First-principles data

With r2SCAN, we obtain for Ba3Zn8Ga3 (space group C2/m, No. 12) an average Bader volume of Ba of 28.4 Å3, an average Bader volume of Zn of 19.2 Å3 and an average Bader volume of Ga of 25.5 Å3.

Calculations on C7H6O4 (space group P-1, No. 2) with r2SCAN+rVV10 yield an average Bader volume of C of 9.0 Å3, an average Bader volume of H of 4.0 Å3 and an average Bader volume of O of 15.8 Å3.

With r2SCAN, we obtain for MgVZn6 (space group P4/mmm, No. 123) an average Bader volume of Mg of 5.7 Å3, an average Bader volume of V of 12.2 Å3 and an average Bader volume of Zn of 16.8 Å3.

With r2SCAN, we obtain for Sr6Ta2O11 (space group P1, No. 1) an average Bader volume of Sr of 16.9 Å3, an average Bader volume of Ta of 9.8 Å3 and an average Bader volume of O of 15.6 Å3.